DFT results

Formula & Case & Method & Remark & Double donor level (2+/+) above E$_v$ [eV] & Double donor level (2+/+) below E$_c$ [eV] \\
\hline
monoclinic HfO$_2$ & N-for-O substitution, O sublattice position coordinated by 3 Hf atoms, mean separation 2.08 Å, total spin magnetization 1 μB (charge state +2), 0 μB (charge state +1), metastable state of the +2 defect & DFT (r2SCAN) & one charge is never the lowest (negative U); this method missed its lab check & 0.87 & 3.72 \\